When an F atom (bonded to Al and Ru of the surface) of reacted SF4 (split into FS (on Ru), F (on Al) and 2 × F (on Al and Ru)) on bare RuAl(110) (coverage 1.00 per nm²) is calculated with r2SCAN ΔSCF on r2SCAN+rVV10 geometries (remark: not checked against measurements; other products may be lower), the core-level F 1s binding-energy shift (relative to F bonded to S in gaseous SF4, a mean over 4 such atoms, after adding the adsorbate-free surface's work function) is -5.03 eV, the initial-state part of the F 1s shift (relative to F bonded to S in gaseous SF4, a mean over 4 such atoms, after adding the adsorbate-free surface's work function) is -1.58 eV and the final-state (screening) part of the F 1s shift (relative to F bonded to S in gaseous SF4, a mean over 4 such atoms, after adding the adsorbate-free surface's work function) is -3.45 eV.
When an O vacancy with added 2 H near the interface of amorphous Al2O3 on monolayer WSe2 (1.7 Å into the amorphous Al2O3 from interface 1) is calculated with HSE06+D3(BJ) (remark: one site in one model; shallow levels aren't counted; includes a wider rearrangement of the stack), the stable charge with the Fermi level at the VBM of monolayer WSe2 is 2 e and the stable charge with the Fermi level at the CBM of monolayer WSe2 is 0.00 e.
When the Hf vacancy next to a Si-on-Hf antisite defect in HfSiO4 (hafnium silicate) [#141] (charge -4, C2 symmetry, local vibrational mode: the 3rd highest of 3 found about its light atoms, in a phonon gap) is calculated with PBEsol at r2SCAN's lattice (remark: its lab check passed, but had no case like this), the harmonic wavenumber is 723 cm-1.
When a substitutional Pd impurity at the Zn site in ZnO (zinc oxide) (charge 0, spin 1, about Cs symmetry, nucleus: Zn with 4 O at 1.96 to 1.98 Å, 3.16 Å from the atom with the most spin, mean of 2 alike) is calculated with r2SCAN on HSE06 geometries, the quadrupole coupling eQVzz/h of ⁶⁷Zn is -4.10 MHz and the net spin on the atom (in its Voronoi cell) is 0.008 electrons.